Simulation summary

vdW-DF2 gives YInAlN3 in C2/m, No. 12 a hole mass (harmonic mean over directions) of 0.649 m_e.

PBE gives WMo3Se4Te4 in Imm2, No. 44 (+2.25% biaxial strain in the (010) plane) a hole mass (harmonic mean over directions) of 1.043 m_e.

PBE+D3 gives PbZnTe2 in P3m1, No. 156 a hole mass (harmonic mean over directions) of 0.341 m_e.

PBE gives La2Y2N3F3 in Pm, No. 6 (+1.6% uniaxial strain along [001]) a hole mass (harmonic mean over directions) of 1.289 m_e, an energy relative to the unstrained cell of 1.293 meV/atom and a uniaxial stress, positive in tension of 1.574 GPa.

rev-vdW-DF2 predicts that BN in Fmm2 (-1% uniaxial strain along [010]) has a hole mass (harmonic mean over directions) of 0.922 m_e, an energy relative to the unstrained cell of 0.155 meV/atom and a uniaxial stress, positive in tension of -0.366 GPa.

LDA gives ZrS2 (zirconium disulfide) in P-3m1, No. 164 (-1% biaxial strain in the (0001) plane) a hole mass (harmonic mean over directions) of 0.562 m_e.

PBE predicts that Ge4SSe3 in Cc, No. 9 has a hole mass (harmonic mean over directions) of 0.692 m_e.

r2SCAN gives Sr3HfTi2O9 in P4/mmm, No. 123 (-1.2% uniaxial strain along [001]) (remark: doubtful) a hole mass (harmonic mean over directions) of 1.244 m_e.

PBEsol gives Ga5AlN6 in P3m1 a hole mass (harmonic mean over directions) of 0.527 m_e.

LDA gives AgAlO2 (silver aluminate) in R3m, No. 160 (at 1.5 GPa) a hole mass (harmonic mean over directions) of 1.136 m_e.

LDA gives SnZn3O4 in Cm a hole mass (harmonic mean over directions) of 1.743 m_e.

PBE+D3(BJ) predicts that SnPtS2Se2 in P2/m, No. 10 (remark: doubtful: the gap is so narrow that the bands may be inverted) has a hole mass (harmonic mean over directions) of 0.269 m_e.

PBE gives InGaB2N4 in P-42m a hole mass (harmonic mean over directions) of 0.477 m_e, a shear modulus (Hill average) of 131.2 GPa, a Young's modulus (Hill average) of 328.7 GPa, an elastic constant C11 of 333.1 GPa and an elastic constant C12 of 153.3 GPa.

MS2 predicts that K2Te in Fm-3m (remark: doubtful) has a hole mass (harmonic mean over directions) of 8.756 m_e.

r2SCAN gives thortveitite-type indium disilicate (remark: doubtful) a hole mass (harmonic mean over directions) of 2.272 m_e.

PBE predicts that Mg2Cd4ZnSe7 in R3m, No. 160 has a hole mass (harmonic mean over directions) of 0.351 m_e.

PBE+D3(BJ) predicts that Sb2S3 (antimony trisulfide) in R-3m, No. 166 (-0.5% biaxial strain in the (0001) plane) (remark: doubtful: the gap is so narrow that the bands may be inverted) has a hole mass (harmonic mean over directions) of 0.264 m_e.

PBEsol gives AlB2N2As in Cm, No. 8 (remark: doubtful) a hole mass (harmonic mean over directions) of 1.112 m_e.

LDA predicts that chalcopyrite lithium indium diselenide has a hole mass (harmonic mean over directions) of 0.408 m_e.

PBE predicts that a 2D sheet of GeCrTe3 has a hole mass (harmonic mean over directions) of 0.188 m_e and a largest spin moment on one atom of 3.057 μB.

PBEsol predicts that AlTaO4 in Cm (on the lattice of VTaO4) (remark: doubtful) has a hole mass (harmonic mean over directions) of 1.265 m_e.

PBE gives SrPb2Zr2Nb2O12 in R-3m, No. 166 (on the lattice of Ba2SrZr2Nb2O12) a hole mass (harmonic mean over directions) of 1.594 m_e.

LDA gives SnGeSi2O8 in C2, No. 5 a hole mass (harmonic mean over directions) of 3.263 m_e.

PBEsol gives Mg3CdZn2O6 in P3m1, No. 156 a hole mass (harmonic mean over directions) of 1.079 m_e.